Computed values

r2SCAN+rVV10 predicts that monoclinic Mn3As2 in C2/m has a net moment of 0.00 μB/atom.

r2SCAN+rVV10 predicts that orthorhombic ruthenium trioxide in Imma has a net moment of 0.00 μB/atom.

r2SCAN meta-GGA predicts that tetragonal BaNiC in P4_322 (remark: the magnetic order is undecided) has a net moment of 0.06 μB/atom.

r2SCAN meta-GGA gives monoclinic LaAu2InO4 in P2/c a net moment of 0.00 μB/atom.

r2SCAN meta-GGA predicts that monoclinic LaYIrO5 in C2/m has a net moment of 0.00 μB/atom.

r2SCAN meta-GGA gives LiNbO3-type lithium tantalate a net moment of 0.00 μB/atom.

r2SCAN meta-GGA predicts that orthorhombic Mn5CoGe2 in Amm2 has a net moment of 1.53 μB/atom.

r2SCAN meta-GGA gives tetragonal ScSi3N5 in I4/m a net moment of 0.00 μB/atom.

r2SCAN meta-GGA predicts that orthorhombic Zr3RuO in Cmcm has a net moment of 0.00 μB/atom.

r2SCAN meta-GGA gives CaLaScHfO6 in P21 a net moment of 0.00 μB/atom.

r2SCAN meta-GGA gives cubic CrTi2N4 in Fd-3m a net moment of 0.28 μB/atom.

r2SCAN meta-GGA predicts that monoclinic Sc3B4C in Cm has a net moment of 0.00 μB/atom.

r2SCAN meta-GGA gives Sc3Co8Ni12P6 in Fm-3m a net moment of 0.17 μB/atom.

r2SCAN meta-GGA predicts that trigonal K3LiMgTi4Te9 in P3m1 has a net moment of 0.00 μB/atom.

r2SCAN+rVV10 gives RuS2 in Pnnm a net moment of 0.00 μB/atom.

r2SCAN meta-GGA predicts that monoclinic K4FeTe3 in Cc has a net moment of 0.00 μB/atom.

r2SCAN+rVV10 predicts that monoclinic Hf2WO7 in P2_1 has a net moment of 0.00 μB/atom.

r2SCAN meta-GGA predicts that KBa11Ti9V3N24 in Cmm2 has a net moment of 0.00 μB/atom.

r2SCANh gives Cs2CdGe4 in F-43m a net moment of 0.00 μB/atom.

r2SCAN+rVV10 predicts that monoclinic MgMnTa2Se6 in P2_1/m has a net moment of 0.00 μB/atom.

r2SCAN+U predicts that monoclinic CoWO3(CO3) in P2_1/c has a net moment of 0.00 μB/atom.

r2SCAN meta-GGA predicts that tetragonal cesium tetrabromomanganate(II) in P4_2/nnm has a net moment of 0.00 μB/atom.

r2SCAN meta-GGA predicts that tetragonal CaAl2HfO6 in P4/mmm has a net moment of 0.00 μB/atom.

r2SCAN meta-GGA gives rhombohedral dichromium trisulfide in R-3c a net moment of 1.20 μB/atom.

r2SCAN+rVV10 predicts that orthorhombic Pb2TiO5 in Pbam has a net moment of 0.00 μB/atom.

r2SCAN meta-GGA predicts that orthorhombic Tl2NpO6 in Pbcn (remark: the magnetic order is undecided) has a net moment of 0.00 μB/atom.

HSE06 hybrid DFT gives KBa5Hf4RuTcO18 in P2/m a net moment of 0.00 μB/atom.

r2SCAN meta-GGA gives Ta2VN5 in P-1 a net moment of 0.00 μB/atom.

r2SCAN+rVV10 predicts that C14 Laves phase NbFe2 in P6_3/mmc has a net moment of 1.47 μB/atom.

r2SCAN+U gives orthorhombic NiGaCrO4 in Imma a net moment of 0.00 μB/atom.

r2SCAN+rVV10 gives monoclinic CuBi3 in P2_1/c a net moment of 0.00 μB/atom.

HSE06+D3 gives tetragonal diarsenic trioxide in P-42_1c a net moment of 0.00 μB/atom.